Calculations on HfCl4 adsorbed on a full inhibitor layer of aniline (bound by aniline + OH* → C6H6N* + H2O; 4.2 per nm²), less one molecule per cell, on amorphous HfO2 surface with an OH density of 6.7 nm⁻² (1.19 nm² supercell) with transition-state theory on optB88-vdW//r2SCAN+rVV10 (remark: not checked against measurements; it binds more strongly between the inhibitors; one patch of a glass that a learned potential made; rates may be too high at low temperature; with estimated vibrations) yield an Arrhenius activation energy for molecular desorption (250 °C) of 0.73 eV, a log10 of the first-order rate constant for molecular desorption in s⁻¹ at 150 °C of 9.9, a log10 of the first-order rate constant for molecular desorption in s⁻¹ at 250 °C of 11.5 and a log10 of the first-order rate constant for molecular desorption in s⁻¹ at 350 °C of 12.7.
With LDA on r2SCAN+rVV10 geometries, we obtain for substitutional aluminum at the Hf site in the 180° polarization domain wall lying on (010) in Pca2_1 HfO2 (wall without tetragonal-mode reversal or polar-layer shift, one q = -1 defect per 53 Å² of wall, located at (0, 0, 0) in the non-polar parent cell) (remark: not checked against measurements; uncorrected for its images' field, which can attract the wall) a magnitude of the energy change of the defect from one domain to the other of 0.001 eV.
With CCSD(T)//PBE0-D3(BJ), we obtain for the gas-phase reaction ZnCl(iPr-amd) → ZnCl + iPr-amd (iPr-amd: N,N'-diisopropylacetamidinato) (remark: not checked against measurements) a bond strength as the dissociation enthalpy at T = 298 K of 397.8 kJ/mol.
With r2SCAN+rVV10, we obtain for the reaction O-Hf(NMe2)3* + H2O → O-Hf(NMe2)2(OH)* + HNMe2 (co-reactant's ligand exchange; following O-H* + Hf(NMe2)4 → O-Hf(NMe2)3* + HNMe2; the grafted Hf is bonded to two O of the surface) on hydroxylated monoclinic ZrO2(-111) surface with a bridging OH density of 4.5 nm⁻² (1.33 nm² surface cell) a TS distance between the H and N atoms that become bonded of 1.42 Å, a TS distance between the Hf and O atoms that become bonded of 2.33 Å, a transition-state interatomic distance of the O–H bond broken in the reaction of 1.11 Å, a transition-state interatomic distance of the Hf–N bond broken in the reaction of 2.26 Å and a lower bound on the imaginary mode frequency at the first-order saddle point of 387 1/cm.
Calculations on ZnEt2 adsorbed on AlN(0001), with NH2 on three in four of the top Al atoms and NH3 on the rest (non-dissociative adsorption, θ = 1.00 nm⁻²) with ωB97M-V//r2SCAN+rVV10 (remark: not checked against measurements; the slab has an unscreened polarization field) yield an electronic adsorption energy ΔE_ads, exothermic negative of -0.63 eV.
Calculations on CF4 adsorbed on amorphous Si3N4 with 4.3 NH2 and 4.3 NH per nm² (coverage 0.86 per nm², intact) with HSE06-D3//r2SCAN+rVV10 (remark: not checked against measurements; one small patch, and a learned potential made the glass; the surface is metastable, as it has a lower form) yield an electronic adsorption energy ΔE_ads, exothermic negative of -0.21 eV.
Calculations on the aqueous cleavage of the Si-N bond of Si(OH)2-NH in the ring Si(OH)2NH(SiH2NH) (a cluster model of silicon nitride) by F⁻ (1 M etchant, 3 more waters treated explicitly, associative channel) with B3LYP-D4/C-PCM (remark: this method missed its lab check; ωB97M-V's Si-N barriers are far below those from measured etch rates) yield a rise in G at 25 °C evaluated between the same two points as the ωB97M-V barrier of 41.5 kJ/mol.
With r2SCAN, we obtain for CuAl2 (θ phase) (211) twin boundary with P on Cu sites (solute replacing Cu at 0.7 Å from the GB plane, coverage of 1 atom per 0.74 nm²) (remark: not checked against measurements) an E_seg vs. substitutional solute in bulk CuAl2 (E_seg < 0: segregation favored) of -0.21 eV.
Calculations on the gas-phase ion-pair formation e⁻ + InEt(hmds) → In(hmds)⁻ + C2H5⁺ + e⁻ (hmds: bis(trimethylsilyl)amido) with B2GP-PLYP-D3(BJ)//ωB97X-D3(BJ) (remark: not checked against measurements) yield a thermochemical onset at 0 K of 8.22 eV.
With r2SCAN, we obtain for a vacancy of Ge next to interstitial O in zinc-blende SiGe (F-43m) (an ordered alloy, charge 0, atom: Si with 1 O at 1.69 Å and 3 Ge at 2.39 to 2.53 Å, 1.7 Å from the defect) a QTAIM atomic charge of Si in the ground state of 1.07 e and a Δq_Bader(Si) relative to the pristine bulk of 0.72 e.
With r2SCAN+rVV10, we obtain for the reaction SiH2I2 → SiH2I* + I* at a full inhibitor layer of aniline (bound by aniline → C6H6N* + ½ H2; 2.0 per nm²) on bare tungsten(110) (1.48 nm² supercell) (remark: not checked against measurements) a reaction energy from the separated reactants to the adsorbed products of -3.53 eV.
With PBEsol on rescaled r2SCAN geometries, we obtain for a free-standing 0.73 nm thick (100) film of RuSi (Pm-3m) (5 atomic layers, both faces Si-terminated, 300 K, current along [010]) (remark: not checked against measurements) a ballistic Landauer conductance per width of 8.68 G₀/nm, a Sharvin conductance per unit cross section G_Sh/A of 0.924 ×10¹⁵ S/m², a conductance per unit cross section relative to bulk in the ballistic limit of 2.03, a σ/σ_bulk (same constant τ) of 0.820 and a ratio of majority-spin to total ballistic conductance of 46 %.
With r2SCAN+rVV10//rev-vdW-DF2, we obtain for the F-transfer step from adsorbed SiHF3 to the Mo(321) surface, SiHF3* → SiHF2* + F* (remark: not checked against measurements) a ΔE_rxn (species adsorbed separately) of -2.42 eV.
Calculations on the 180° domain boundary on (21-30) in wurtzite GaP (IDB* inversion domain boundary, kinks every 2½ unit cells, wall step by motion of these kinks) with r2SCAN+rVV10 (remark: not checked against measurements; small changes of the gap are unreliable) yield a theoretical energy gap (of a single domain, on the supercell's k-mesh) of 1.73 eV, a theoretical energy gap (with the walls, on the supercell's k-mesh) of 1.74 eV, a valence-band offset relative to a single domain of -0.02 eV and a CBO relative to a single domain of -0.02 eV.
Calculations on SiF3 adsorbed on Mo/Si-terminated tetragonal MoSi2(110) with rev-vdW-DF2 (remark: this method missed its lab check) yield a ΔE_f (vs. HF(g), SiH4(g), H2(g)) of -4.89 eV.
Calculations on the aqueous oxidation of the Ge-Ge bond of Ge(GeH3)F2-GeH3 (a cluster model of germanium) by peracetic acid (3 further explicit waters, etchant at 1 mol/L, multistep oxidation) with LC-ωPBE-D3(BJ)/SMD//B3LYP-D4 (remark: this method missed its lab check; the change with temperature is unreliable; ωB97M-V's barriers for Ge and SiGe are far above those from measured etch rates) yield a log10 of the reaction rate per bond in 1/s from the Eyring equation at 80 °C with 1 M etchant of -8.2.